First-principles data

crystal & symmetry & functional & colour CIELAB (L*) & colour CIELAB (a*) & colour CIELAB (b*) & colour CIELAB (C*) \\
\hline
CaPt2GaGe & P4/nmm & r2SCAN & 86 & -1 & 12 & 12 \\
ordered Sc3AsTe1.5S0.5 & C2/m & r2SCAN & 63 & 4 & 3 & 4 \\
YSc2Pt & Immm & r2SCAN & 78 & 0.00 & 5 & 5 \\
La2MgAu4Sn & P-3m1 & r2SCAN & 78 & 0.00 & 8 & 8 \\
Zr3GeC2 & P63/mmc & r2SCAN & 77 & 0.00 & 8 & 8 \\
Zr3Be2B4 & C2/m & r2SCAN & 68 & -1 & -1 & 1 \\
La3Pt4Ga4 & Immm & r2SCAN & 75 & 2 & 2 & 3 \\
Hf10Ga6N & P-31m & r2SCAN & 75 & -2 & 5 & 5 \\
Sr2Pt3ZnSn4 & P-4m2 & r2SCAN & 81 & -4 & 9 & 10 \\
Pd3AgS & Pma2 & r2SCAN & 71 & 2 & 2 & 3 \\
Y2MgAl2 & P4/mbm & r2SCAN & 77 & 0.00 & -1 & 1 \\
ordered Hf0.5Zr0.5Ir3 & P4/mmm & r2SCAN & 75 & 4 & -1 & 4 \\